{"compound": "diffusion of the interstitial C along the Σ5 (310)[001] symmetric tilt grain boundary in L12 Al3Sc", "method": "r²SCAN", "remark": "not checked against measurements", "segregation energy from the same defect in bulk Al3Sc (negative if bound) [eV]": -0.86}
{"compound": "diffusion of the Sc self-interstitial along the coincidence interface of Al3Sc(111) with Ti-terminated TiN(111)", "system": "matched at 1:4 surface cells, rotated by 0°, TiN strained by -3.4% and -3.4%", "method": "RPBE", "remark": "the same calculation in r2SCAN missed its lab check; an idealized interface; the defect's lowest form includes an antisite, and might come apart", "segregation energy from the same defect in bulk Al3Sc (negative if bound) [eV]": -0.48}